* monoclinic ZrTiS₃Se (space group Cm, #8): DFT (LDA) (remark: doubtful: it includes the strain energy of another functional's geometry) formation energy per atom -1.46 eV per atom
* orthorhombic Pd₅Ta (space group Cmmm, #65): DFT (LDA) (remark: doubtful: it includes the strain energy of another functional's geometry) formation energy per atom -0.41 eV per atom
* tetragonal Ga₅HfZr₂ (space group I4mm, #107): vdW-DF3-opt1 (remark: doubtful: it includes the strain energy of another functional's geometry) formation energy per atom -0.51 eV per atom
* tetragonal Zn₂BaGeAs (space group I4mm, #107): vdW-DF3-opt2 formation energy per atom -0.48 eV per atom
* tetragonal Co₂RuGeSi₂ (space group P4mm, #99): hybrid DFT (HSE06) formation energy per atom -0.33 eV per atom
* tetragonal ZnCdTl₂F₆ (space group P4/mmm, #123): DFT (LDA) formation energy per atom -2.16 eV per atom
* rhombohedral Ag₃K₃Sb₂ (space group R3̄m, #166): MS2 formation energy per atom -0.32 eV per atom
* monoclinic AlGaSb₂ (space group P2₁/m, #11): MS2 (remark: doubtful: it includes the strain energy of another functional's geometry) formation energy per atom -0.06 eV per atom
* CaAgGe (space group P63/mmc): DFT-PBEsol formation energy per atom -0.47 eV per atom
* tetragonal Sr₂TeF₂ (space group I4/mmm, #139): DFT-PBEsol formation energy per atom -3.06 eV per atom
* Au3Zn (space group I4/mmm): vdW-DF-C09 formation energy per atom -0.14 eV per atom
* tetragonal AuPt₂Hf₃ (space group P4/mmm, #123): hybrid DFT (HSE06) formation energy per atom -0.85 eV per atom